First-principles data

wurtzite CoO(0001) with 5.7 bridging OH per nm² (a model of cobalt's native oxide), reaction [C5H7O2]* + MoCl5 → Cl* + [C5H7O2]MoCl4* at a full inhibitor layer of acetylacetone (enol) (bound by Hacac + OH* → C5H7O2* + H2O; 2.8 per nm²), less one molecule per cell,, 1.40 nm² cell, gas at 10 Pa by transition-state theory on HSE06-D3(BJ)//r2SCAN+rVV10 (remark: not checked against measurements; its electronic state is in doubt; with estimated vibrations) => log10 of the one-way (forward) rate per site in s⁻¹ at 400 °C, with no reverse reaction -3.2
4-atom Ta cluster on CH3-terminated Si(111), with one CH3 per top-layer Si atom, lowest form found, unreacted with the surface by HSE06+D3(BJ)//r2SCAN+rVV10 (remark: the same calculation in r2SCAN+rVV10 missed its lab check; may include a change of the surface itself; rests on an intact structure that is metastable against reacting with the surface) => cluster binding energy per atom vs. separated adatoms on the surface (positive = bound) 3.57 eV
C4H5O4⁻(aq), singlet, protonated at carboxyl O; ligand, in any protonation state: succinate by B3LYP-D4/C-PCM with no outer waters => highest ν_harm 3696 cm-1
B1 ZrN, r2SCAN structure by HSE06 => ρ₀λ figure of merit in the constant-mean-free-path approximation 6.73 ×10⁻¹⁶ Ω m²
α-GaN, iridium incorporated on the gallium sublattice, charge +2, no free-carrier scattering, 1e20 defects/cm³, averaged over directions by HSE06 (partly with r2SCAN force constants) + T-matrix and Boltzmann transport (remark: the same calculation in r2SCAN missed its lab check on dopants that give free carriers; from a small supercell, whose images affect the defect strongly) => LTC at 300 K with the defect modelled solely by its mass difference ΔM 113 W/(m K)
gas-phase dissociation AlMe2(nBu)⁻ → AlMe(nBu) + CH3⁻ by ωB97M-V//ωB97X-D3(BJ) (remark: not checked against measurements; the ion is at best metastable) => energy change on dissociation at 0 K 3.46 eV
gas-phase reaction LiEt → LiH + C2H4 by ωB97M-V//PBE0-D3(BJ) (remark: not checked against measurements; the saddle lies below the separated products) => single-step barrier height in enthalpy at 298 K 74.3 kJ/mol, Gibbs free energy of activation at 298 K and 1 bar (one step) 78 kJ/mol, Gibbs free energy of activation at 500 K and 1 bar (one step) 81 kJ/mol, Gibbs free energy of activation at 700 K and 1 bar (one step) 83 kJ/mol
HfO2 (Pca21), C on O's site next to C on O's site, in its lowest form at each charge by HSE06 (remark: not checked against measurements) => E_f(strained) − E_f(unstrained) for q = +2 at E_F = E_VBM, hydrostatic ΔV/V_0 = -1.5% 178 meV, E_f(strained) − E_f(unstrained) for q = +2 at E_F = E_VBM, hydrostatic ΔV/V_0 = +1.5% -188 meV, E_form(ε_biax = -2%) − E_form(ε_biax = 0), (001) plane, q = +2, E_F = E_V 664 meV, E_form(ε_biax = +2%) − E_form(ε_biax = 0), (001) plane, q = +2, E_F = E_V -690 meV, ΔE_f (q = +2, E_F = E_VBM) at -1% strain under uniaxial stress along [100] 129 meV, ΔE_f (q = +2, E_F = E_VBM) at +1% strain under uniaxial stress along [100] -137 meV
bare AlN(10-10) slab, etch step Br2(g) → Br (on 1 Al and 1 N) + Br (on 1 Al) (Br2 breaking its Br-Br bond), 0.93 nm² cell by r2SCAN+rVV10 (remark: not checked against measurements; a lower path may exist) => intrinsic activation barrier (referenced to the adsorbed reactants) 0.09 eV, barrier height relative to the separated reactants -1.50 eV, reverse activation energy 1.24 eV
Ge(100)-(2×1), with one H on each dimer atom, etch step (*Ge)2(*GeH)GeF + HCl(g) → (*Ge)(*GeH)GeClF + *GeH (HCl breaking the Ge-Ge back bond), 1.28 nm² cell by HSE06-D3(BJ)//r2SCAN+rVV10 (remark: r2SCAN+rVV10 missed its lab check on barriers) => intrinsic activation barrier (referenced to the adsorbed reactants) 1.63 eV, barrier height relative to the separated reactants 1.20 eV, reverse activation energy 1.27 eV, overall E_a (max. rise from any state to a later state) 1.63 eV
beta-Ga2O3 (C2/m), Na on Ga's site, octahedral Ga site, charge -2, no free-carrier scattering, 1e20 defects/cm³, averaged over directions by HSE06 (partly with r2SCAN force constants) + T-matrix and Boltzmann transport (remark: the same calculation in r2SCAN missed its lab check on dopants that give free carriers; the defect's scattering is probably a little low; probably a little high, from the phonon mesh) => κ_L reduction at 300 K 10 %, added lattice thermal resistivity Δ(1/κ_L) at 300 K 7.2 m K/kW
gas-phase dissociative ionization e⁻ + HfCl4(PMe3) → HfCl3(PMe3) + Cl⁺ + 2 e⁻ by PBE0-D3(BJ)//ωB97X-D3(BJ) (remark: not checked against measurements) => thermochemical threshold at 0 K 17.99 eV
polar orthorhombic (Pca21) ZrO2 with Al on 12.5% of the cation sites, Ge on 6.25% of the cation sites and compensating vacancies on 3.12% of the O sites, stress-free, one quasi-random Zr26Al4Ge2O62 cell, single domain, axis 1 the long one and 3 along the polarization as counted from fluorite by r2SCAN+rVV10 (remark: not checked against measurements; the polar phase is strongly distorted) => piezoelectric constant e33 -1.53 C/m², piezoelectric constant e31 -1.45 C/m², piezoelectric constant e32 -1.40 C/m², piezoelectric constant e15 0.19 C/m², piezoelectric constant e24 0.77 C/m²
Al7BN8 (Cm), Ta on Al's site, an ordered alloy, on the 4b site with 4 N neighbours at a mean 1.90 Å by r2SCAN with HSE06 band edges (remark: a further charge may be stable) => maximum stable charge state 2 e
dissociation of adsorbed CH3CH(CH3)NC(CH3)O into adsorbed CH3C(CH3)NC(CH3)O and H on Cu(111) by harmonic transition-state theory on RPBE//rev-vdW-DF2 => log10(k_f/s⁻¹) at 200 °C 0.6, log10(k_f/s⁻¹) at 300 °C 2.9, log10(k_f/s⁻¹) at 400 °C 4.4, log10 of the reverse reaction rate per site in s⁻¹ at unit coverages and 300 °C 12.0
amorphous indium-gallium oxide (3:1 In:Ga), O atom (bonded to 2 In and 1 Ga at 1.86 to 2.20 Å), defect-free, quenched sample 1 by r2SCAN with semicore states (remark: such values missed their lab check; a learned potential made the glass) => nuclear quadrupole coupling constant C_Q of ¹⁷O 5.22 MHz
AlIr (Pm-3m), freestanding 1.48-nm-thick (110)-oriented thin film, 7 atomic layers, 300 K, current along [1-10] by PBEsol on rescaled r2SCAN geometries (remark: not checked against measurements) => ballistic conductance per width G/W at -0.2 eV relative to the Fermi level 6.98 G₀/nm, ballistic conductance per width G/W at -0.1 eV relative to the Fermi level 6.96 G₀/nm, ballistic conductance per width G/W at +0.1 eV relative to the Fermi level 6.76 G₀/nm, ballistic conductance per width G/W at +0.2 eV relative to the Fermi level 6.60 G₀/nm
amorphous SiO2 with a methylated surface, used as a model of SiOCH, having 2.8 Si-CH3 and 1.4 OH per square nanometer, Ge2H6 adsorbed, 1.45 nm² cell, gas at 10 Pa by transition-state theory on rev-vdW-DF2//r2SCAN+rVV10 (remark: not checked against measurements; one patch of a glass that a learned potential made; the slab may have a lower form) => log₁₀ of the equilibrium fractional surface coverage of the undissociated molecule at 250 °C, reactions excluded -8.5
hydroxylated ZrO2(-111) in the monoclinic phase, with 4.5 bridging OH/nm², MoCl5 adsorbed on a full inhibitor layer of butanethiol (bound by BuSH + OH* → C4H9S* + H2O; 3.0 per nm²), 1.33 nm² cell by transition-state theory on optB88-vdW//r2SCAN+rVV10 (remark: not checked against measurements; with estimated vibrations) => Arrhenius desorption activation energy of the intact molecule at 400 °C 2.27 eV, base-10 logarithm of the rate constant for desorption of the intact molecule in s⁻¹ at 250 °C -4.1, base-10 logarithm of the rate constant for desorption of the intact molecule in s⁻¹ at 400 °C 0.8, base-10 logarithm of the rate constant for desorption of the intact molecule in s⁻¹ at 550 °C 3.9
PhSH adsorbed on bare θ-TaN(0001), ending in Ta, coverage 1.12 per nm², intact by r2SCAN+rVV10 (remark: the surface is metastable, as it has a lower form; at best metastable, as a reacted form is lower in r2SCAN+rVV10) => shortest interfacial C-Ta bond, adsorbate C to substrate Ta 2.15 Å, shortest interfacial S-Ta bond, adsorbate S to substrate Ta 2.51 Å, shortest interfacial H-Ta bond, adsorbate H to substrate Ta 2.30 Å, largest change in carbon-carbon bond length on adsorption 0.120 Å, maximum change in S–H bond length upon adsorption 0.044 Å, maximum change in C–H bond length upon adsorption 0.036 Å
the gas-phase dissociative electron attachment e⁻ + BrNO → NO + Br⁻ by r2SCAN-D4//ωB97X-D3(BJ) (remark: not checked against measurements) => thermochemical threshold at 0 K -1.81 eV
oxygen vacancy (V_O) close to the interface between amorphous Al2O3 and amorphous InGaZn4O7, 0.2 Å into the amorphous Al2O3 from interface 1, at a site bonded to 1 Al + 1 Ga + 2 Zn by HSE06 (remark: one site in one model) => M_tot (spin) for charge state +2 0.00 μB, minimum cross-vacancy Ga-Zn distance, q = +2 3.16 Å
reaction Rh(acac)(cod)* → Rh(acac)* + cod* on Rh(111) precovered with 2.5 CH3 per nm², 1.57 nm² cell, acac: acetylacetonate, cod: 1,5-cyclooctadiene by optB88-vdW//rev-vdW-DF2 (remark: the same calculation in rev-vdW-DF2 missed its lab check on clean surfaces' barriers; the search may have missed a lower arrangement of the layer; the clean surface's value is doubtful; DFT didn't follow the whole path) => TS energy shift, covered minus clean surface, gas-referenced -0.46 eV
F atom loss from gaseous SnF(NH2) to form Sn(NH2) by CCSD(T)//ωB97X-D3(BJ) (remark: not checked against measurements) => bond dissociation energy at 0 K 5.26 eV
N on O's site in amorphous In-Zn oxide (In:Zn = 1:1), at an O site originally bonded to In at 2.10 Å, In at 2.14 Å, In at 2.17 Å, In at 2.18 Å, Fermi level at the conduction band minimum, against ½N2 and ½O2 by HSE06 (remark: a learned potential made the glass; not checked against measurements, and a related check on crystals missed; a single hole may be bound too weakly; one site in one model) => energy of formation for charge state 0 5.02 eV
conversion of [Mo(OH)4(H2O)2] to [MoF(OH)3(H2O)2] in water with uptake of HF and release of H2O by LC-ωPBE-D3(BJ)/SMD//B3LYP-D4 with no outer waters (remark: not checked against measurements, and ωB97M-V/SMD's mean absolute error on binding constants is 8.1 log units) => log_10 K (25 °C) 9.1
gas-phase oxidative addition Pt(CH3)2(cod) + HI → PtH(CH3)2(cod)I, cod: 1,5-cyclooctadiene by transition-state theory with Eckart tunneling on ωB97M-V//ωB97X-D3(BJ) (remark: this method missed its lab check on rates; may be far slower at low pressure) => log10(k_∞/cm³ molecule⁻¹ s⁻¹) at 100 °C -21.3, log10(k_∞/cm³ molecule⁻¹ s⁻¹) at 200 °C -19.8, log10(k_∞/cm³ molecule⁻¹ s⁻¹) at 300 °C -18.8, log10(k_∞/cm³ molecule⁻¹ s⁻¹) at 400 °C -18.1
gaseous Ga(OAc), name: (acetato)gallium by r2SCAN-D4//ωB97X-D3(BJ) (remark: not checked against measurements; more diffuse functions might bind the anion more; the ion is at best metastable) => EA (adiabatic) 0.15 eV, vertical electron detachment energy of the anion 0.35 eV
elementary step SiHSiH* → 2SiH* on the Ru(10-15) surface by RPBE//rev-vdW-DF2 (remark: an adsorbate has partly split) => activation barrier relative to the adsorbed reactant 0.90 eV
gaseous PCl2(NEt2), name: dichloro(diethylamino)phosphine by r2SCAN-D4//ωB97X-D3(BJ) (remark: not checked against measurements) => ionization energy without geometry relaxation 8.75 eV, EA (adiabatic) 0.98 eV, vertical electron detachment energy of the anion 2.97 eV
bare TiN(100) slab, MoF6 adsorbed on a full inhibitor layer of acetylacetone (enol) (bound by Hacac → C5H7O2* + ½ H2; 3.4 per nm²), less one molecule per cell,, 1.78 nm² cell by r2SCAN+rVV10 (remark: not checked against measurements) => E_ads of the molecule (negative = bound) -4.58 eV
bond cleavage in isolated SiF⁻ to give Si + F⁻ by ωB97M-V//ωB97X-D3(BJ) (remark: not checked against measurements) => energy change on dissociation at 0 K 3.54 eV